Computed values

When Ge3Sn (P-4m2) is calculated with r2SCAN, the electronic density of states near the Fermi level (within about 0.4 eV) is 0.038 states/eV per atom.

We ran PBEsol on Te substituting for Se (site 1 of 3) in Cd4SSe3 (Cm) (1 in 12) and found that its unit-cell edge length a is 15.79 Å, its unit-cell parameter b is 4.274 Å, its c-axis lattice parameter is 7.404 Å, its average distance from the dopant site to its 4 nearest neighbors is 2.758 Å and its change in cell volume per atom is 1.274 %.